Crystal, Symmetry, System, Theory, Remark, Result, experiment
moly disulfide (MoS2), -, two-dimensional structure, HSE, -, work function 6.02 eV, -
BiSbSeTe2, #160, +2.4% uniaxial deformation along [0001], PBE+D3(BJ), -, lattice constant a 4.218 angstrom; c-axis lattice parameter 30.09 angstrom; D_calc 7.142 g cm⁻³; average nearest-neighbour interatomic distance 3.017 angstrom; shortest Bi–X distance (X in the first shell) 3.043 angstrom; maximum first-shell Bi–neighbour separation r_max 3.073 angstrom, -
NbMoO5, Amm2, on the lattice of VMoO5, GGA-PBE, doubtful, DOS within ~0.2 eV of EF 0.263 states/eV per atom, -
Ge2SeTe, #8, (010)-plane biaxial strain: -1%, GLLB-SC, -, electron effective mass m* 0.24 m_e, -
IrPt2NiSi2, #166, pressurized to 2 GPa, LDA, -, lattice constant a 3.344 angstrom; c-axis lattice parameter 26.59 angstrom; D_calc 13.49 g cm⁻³; average nearest-neighbour interatomic distance 2.376 angstrom; shortest Ir–X distance (X in the first shell) 2.690 angstrom; maximum first-shell Ir–neighbour separation r_max 2.690 angstrom, -
GST-124 (GeSb2Te4), #119, -, GGA-PBEsol, -, D_calc 6.423 g cm⁻³; average nearest-neighbour interatomic distance 2.962 angstrom; lattice constant a 6.002 angstrom; c-axis lattice parameter 11.86 angstrom; average of the 6 shortest interatomic distances from the Sb site 3.012 angstrom, "GeSb2Te4 (stable, layered, R-3m): density 6.467 g/cm³ (calculated from lattice parameters)"
TaNbO4, #14, (010)-plane biaxial strain: -1.5%, GGA-PBE, -, calculated band-gap energy 0.00 eV, -
GaAlNAs, R3m, +1% uniaxial strain along [0001], GGA-PBE, -, DOS within ~0.2 eV of EF 0.168 states/eV per atom; ⟨vF⟩ 4.916 10⁵ m/s; E(ε) − E(0) 0.996 meV atom⁻¹; uniaxial tensile stress (negative in compression) 1.838 GPa, -
CdGe2I6, #164, (0001)-plane biaxial strain: +3%, rev-vdW-DF2, -, atomic volume 37.3 Å3/atom, -
Ga2Cu, #123, -, GGA-PBE, -, lattice constant a 4.200 angstrom; c-axis lattice parameter 2.919 angstrom; D_calc 6.548 g cm⁻³; average nearest-neighbour interatomic distance 2.557 angstrom, "a = 2.83, c = 5.84 Å (tetragonal, cell with 3 atoms)"
Na3Gd3ZnSb4, #36, -, PBE+U, -, formation energy from the elements -0.65 eV per atom, -
SrMg2P2, P-3m1, -, PET-MAD-S 1.6 (machine-learned potential), -, bulk modulus B0 54 GPa, -